Formula, Space group, System, Method, Remark, Result
orthorhombic Sb4S3Se3, Pmc21, "2D slab, number of layers: 2", HSE06@PBE, doubtful, VBM depth below vacuum 5.51 eV
CoIrSi2, -, "(001)-oriented slab, film thickness ~9 Å", PBE+SOC, -, calculated bandgap 0.00 eV
Sr2Li2AlSn, P63mc, -, SevenNet-l3i5 (machine-learned potential), -, E_form -0.31 eV atom⁻¹
α-NaAlO2, R-3m, "(11-20) surface, 8.6 Å film", HSE, -, electron affinity 1.61 eV